| Crystal | Space group | System | Theory | Remark | Result |
|---|---|---|---|---|---|
| SnHgLa<sub>4</sub>AgMg | #47 | - | PET-OMAD-S (machine-learned potential) | doubtful: it relaxed to a cell whose proportions differ from the given one's by over 8% | G<sub>VRH</sub> 14.95 GPa; VRH-averaged elastic modulus E 40.54 GPa; ω<sub>max</sub>(Γ) of the simulation cell 193.9 1/cm; Hill-averaged Poisson ratio 0.356; longitudinal acoustic velocity (polycrystalline average) 3.004 km s⁻¹; transverse acoustic velocity v<sub>T</sub> in polycrystalline form 1.422 km s⁻¹ |
| AuPdSb<sub>2</sub> (10-10) | #164 | 14.7 Å film | MS-B86bl | - | density of electronic states g(E) within roughly 0.2 eV on either side of the Fermi level 0.458 states/eV per atom |
| Ga<sub>2</sub>AlCo<sub>3</sub>Mn<sub>3</sub>Ta<sub>3</sub> | #44 | - | MACE-MPA-0 (machine-learned potential) | - | cell volume per atom 13 Å^3/atom |
| CoPtGeSi | Pmc21 | Fe substituting for Co, 1 in 8 | r²SCAN | - | lattice parameter along the a axis 3.430 Å; lattice constant b 6.023 Å; unit-cell parameter c 5.357 Å; average of the 10 shortest interatomic distances from the doping site 2.553 Å; change in cell volume per atom -0.005 % |
| Na<sub>6</sub>AsBi (11-20) | #187 | 13.1 Å film | r²SCAN | - | surface formation energy 0.4 J m⁻² |
| CsTaP2O8 | C2/m, No. 12 | F dopant on an O site (FO) (site 2 of 3), site fraction 1/24 | r²SCAN+rVV10 | doubtful: it includes the strain energy of another functional's geometry | substitution energy E<sub>sub</sub> 1.0 eV |
| PdBaP (11-20) | #187 | 6.2 Å film | optPBE-vdW | - | work function φ 3.1 eV |
| AgNa<sub>4</sub>Cl<sub>5</sub> (11-20) | #166 | 7.9 Å film | PET-MAD-S 1.6 (machine-learned potential) | - | surface formation energy 0.4 J m⁻² |
| BiSbSe<sub>3</sub> | #8 | - | r²SCAN | - | conduction-band effective mass 0.17 m_0 |
| Co<sub>2</sub>CaP<sub>2</sub> (100) | #129 | 7.7 Å film | r²SCAN | - | density of electronic states g(E) within roughly 0.2 eV on either side of the Fermi level 0.744 states/eV per atom |
| γ-trititanium pentaoxide | - | point defect Al<sub>O</sub> (site 1 of 3), 1 in 20 | GGA-PBEsol | doubtful: the average over energy may be far from the value at the Fermi level itself, and can even change the other way | density of electronic states g(E) within roughly 0.4 eV on either side of the Fermi level 0.565 states/eV per atom |
| Au<sub>3</sub>InSbBi | #11 | - | AM05 | doubtful: it includes the strain energy of another functional's geometry | E<sub>f</sub> 0.0 eV/atom |
| FeScC<sub>2</sub> | #129 | - | HSE | - | total magnetic moment per atom 0.6 μ_B/atom |
| Ga<sub>3</sub>Pt<sub>4</sub>Y<sub>2</sub>Si | #21 | point defect In<sub>Ga</sub> (4-fold site), 1 in 9 | HSE | - | substitution energy E<sub>sub</sub> 1.1 eV |
| Sc<sub>2</sub>Y<sub>3</sub> | #166 | - | r²SCAN | - | cell volume per atom 30 Å^3/atom |
| AlNb<sub>8</sub> | #69 | point defect Nb<sub>Al</sub><sup>×</sup>, 36-atom cell | GGA-PBEsol | - | density of electronic states g(E) within roughly 0.4 eV on either side of the Fermi level 1.110 states/eV per atom |
| Mg3TiRh4 | R-3m | (11-20) surface, 8.7 Å film | r²SCAN+D3(BJ) | - | work function φ 4.3 eV |
| GaIn<sub>2</sub>Mg<sub>7</sub> | #156 | point defect V<sub>Mg</sub><sup>×</sup> (next to 4 In and 6 Mg), 70-atom cell | HSE | - | density of electronic states g(E) within roughly 0.4 eV on either side of the Fermi level 0.324 states/eV per atom |
| GeCu<sub>2</sub>O<sub>4</sub> | #15 | point defect Sn<sub>Ge</sub>, 1 in 4 | GGA-PBEsol | doubtful: it relaxed to a cell whose proportions differ from the given one's by over 8% | net spin magnetization integrated over the cell 0.000 μ_B; highest spin moment of any atom 0.554 μ_B |
| KAg2PSe4 | I-42m, No. 121 | (100)-oriented surface, slab thickness = 6.8 Å | r²SCAN+rVV10 | - | surface formation energy 0.3 J m⁻² |
| Bi<sub>2</sub>Mn<sub>2</sub>Ba (101) | #139 | 12.9 Å film | HSE | not the ground state | calculated electronic band gap 0.0 eV |
| HgAg<sub>2</sub>SiSe<sub>4</sub> (100) | #121 | 11.7 Å film | HSE | - | surface formation energy 0.4 J m⁻² |
| PdCoTi<sub>2</sub> (110) | #123 | 9.9 Å film | r²SCAN | doubtful | work function φ 4.0 eV |
| Al<sub>4</sub>AgAu<sub>3</sub>La<sub>2</sub> | #21 | point defect Sn<sub>Al</sub> (site 2 of 3), 1 in 12 | r²SCAN | - | substitution energy E<sub>sub</sub> 0.4 eV |
| Al<sub>2</sub>MgS<sub>2</sub>Se<sub>2</sub> | #1 | - | DD-RSH-CAM | - | calculated electronic band gap 4.7 eV |
| VNaF<sub>4</sub> (001) | #14 | 11.0 Å film | HSE | - | total magnetic moment per atom 0.3 μ_B/atom |
| Mo<sub>2</sub>WTa (100) | #71 | 11.1 Å film | TM | - | density of electronic states g(E) within roughly 0.2 eV on either side of the Fermi level 0.800 states/eV per atom |
| Pd4AuCu | - | (110) film, about 12 Å thick | GGA-PBEsol | - | work function φ 5.3 eV |
| LiH3SO | C2/m | - | DFT-LDA | doubtful: it includes the strain energy of another functional's geometry | E<sub>f</sub> -1.0 eV/atom |
| Mg2LaSi2 | I4/mmm | As substituting for Si, 6.25% As | SG4 | - | density of electronic states g(E) within roughly 0.4 eV on either side of the Fermi level 0.419 states/eV per atom |
| CuCaAs (11-20) | #187 | 6.1 Å film | GGA-PBEsol | - | work function φ 3.8 eV |
| Zn<sub>7</sub>AlSc<sub>2</sub>Ca<sub>2</sub> | #35 | close pair | r²SCAN+rVV10 | doubtful | binding energy E<sub>b</sub> of the defect pair (negative for attraction) 0.005 eV |